At the ωB97X-D3(BJ) level, gaseous VEtCl3⁻ (triplet, anion of: trichloro(ethyl)vanadium) shows a r(V-C) (center to ligand) of 2.036 Å, a r(V-Cl) (center to ligand) of 2.269 Å, a C–V–Cl valence angle of 106 degrees and an angle subtended at V by two Cl atoms of 113 degrees.
According to r²SCAN+rVV10, a surface Mo atom (bonded to H and 10 Mo, and to 2 C of the adsorbate; 0.1 Å above the adsorbate-free surface's top heavy atom) beside the adsorbed product of the step ZnEt2 → ZnEt* + Et* on pristine molybdenum (110) substrate (areal coverage of 0.89 per square nanometer) (remark: the product may have lower forms) has a Mo-H bond distance of 2.05 Å, a d_min(Mo–Mo) of 2.72 Å, a maximum bond distance r_max(Mo–Mo) of 3.17 Å, a closest Mo–C contact distance to the adsorbate of 2.26 Å and a longest surface–adsorbate Mo–C bond of 2.52 Å.
At the ωB97M-V//ωB97X-D3(BJ) (ωB97X-V for some structures) level, the reactant complex of the gas-phase ligand exchange MoOF4 + AlH(CH3)2 → MoH(O)F3 + Al(CH3)2F (singlet) (remark: not checked against measurements) shows a ΔH(298 K) relative to separated reactants of -63.2 kJ/mol.
At the LAK on r²SCAN geometries level, a Zn atom (bonded to 4 O; 2.89 Å from the defect) at interstitial H (charge -1; as a hydroxyl; nearest metals Ga at 2.2 Å, In at 2.6 Å, In at 2.6 Å, Zn at 2.9 Å and In at 3.4 Å) in a-InGaZnO4 model prepared by cooling at 270 K/ps (remark: such values missed their lab check; a learned potential made the glass; it may ionize in a larger cell; metals trap two of the electrons, and in HSE06 such forms are almost never as stable as charge +1) shows a ⁶⁷Zn quadrupole coupling C_Q (eQV_zz/h) of -12.5 MHz.
According to rev-vdW-DF2, the surface reaction Ta(NH2)I4(ads) + H(ads) → Ta(NH2)I3(ads) + HI(ads) on N-terminated ε-TaN(10-11) (remark: this method puts whole depositions too far uphill) has a ΔrE for separately adsorbed species of 1.24 eV.
At the r2SCAN level, a Si_i center in cobalt monosilicide (No. 198) (remark: this method missed its lab check on diffusion in compounds; its lowest form is Si on Co's site plus Co interstitial) shows a diffusion energy barrier of 0.80 eV, a sum of defect formation energy and migration barrier, stoichiometric crystal at 300 °C of 7.23 eV, a migration barrier relative to the lowest metastable state along the path of 0.21 eV and an activated-state energy for the defect jump, measured from the unreconstructed structure of 0.24 eV.
At the rev-vdW-DF2 with spin-orbit coupling level, a 180°-twisted SnS2 bilayer with AbC AcB stacking (biaxial strain of -4%, stacking sequence read from the bottom up, capital letters denote anions) (remark: not checked against measurements) shows a VBM energy at 0.19 of the Γ→M path referenced to the vacuum level above of -6.532 eV, a projected weight of the highest-energy valence band state on layer 1 from the bottom of 56 %, a projected weight of the highest-energy valence band state on layer 2 from the bottom of 44 %, a conduction band minimum at M relative to the top vacuum level of -5.336 eV, a layer 1 character of the conduction-band minimum (bottom layer = 1) of 40 % and a layer 2 character of the conduction-band minimum (bottom layer = 1) of 60 %.
At the a collision-limit estimate on ωB97M(2)//PBE0-D3(BJ) level, the gas-phase reaction ZrCl3(OMe) → ZrCl3 + OMe (remark: not checked against measurements) shows a maximum possible log10 k∞ at 200 °C, k∞ in s⁻¹ of -35.2, a maximum possible log10 k∞ at 300 °C, k∞ in s⁻¹ of -25.8 and a maximum possible log10 k∞ at 400 °C, k∞ in s⁻¹ of -19.2.
According to rev-vdW-DF2, P substituting for one Si atom in the top layer of the Co/Si-terminated CoSi2(110) surface has a height of the phosphorus atom over the uppermost atoms of the pristine surface of 0.03 Å, a P off-centering distance of 0.13 Å, a shortest d(P–Co) of 2.30 Å, a shortest d(P–Si) of 2.47 Å, an AIM atomic charge q_P of -0.42 e and a maximal displacement magnitude among host atoms of 0.09 Å.
At the PBE0-D3(BJ)//ωB97X-D3(BJ) level, the polar dissociation of an isolated SiFBrI2 molecule to SiBrI2⁺ and F⁻ by electron impact (remark: not checked against measurements) shows a thermochemical threshold at 0 K of 10.14 eV.
At the DD-PBE0 on HSE06 geometries level, O on N's site next to a vacancy of N in Si2N2O (Cmc21) (charge -1, spin 1/2, about C1 symmetry, nucleus: Si with 1 O at 1.64 Å and 3 N at 1.69 to 1.75 Å, 3.31 Å from the atom with the most spin) (remark: the isotropic part lacks core polarization) shows a ²⁹Si isotropic hf coupling (Axx + Ayy + Azz)/3 of -57.8 MHz and a ²⁹Si anisotropic hyperfine parameter b (with A∥ = a + 2b) of -3.29 MHz.
According to DD-PBE0 on HSE06 geometries, the Sn_Si–N_O complex in quartz (silica) (No. 154) (charge 0, spin 1/2, about C1 symmetry, nucleus: N with 1 Si at 1.71 Å and 1 Sn at 1.99 Å, part of the defect and with the most spin) has a ¹⁴N isotropic hyperfine coupling constant of 26.2 MHz, a ¹⁴N anisotropic hyperfine constant b (A∥ = a + 2b) of 40.9 MHz, a CQ(¹⁴N) of 5.01 MHz and a N↑ − N↓ in the atom's Voronoi cell of 0.933 electrons.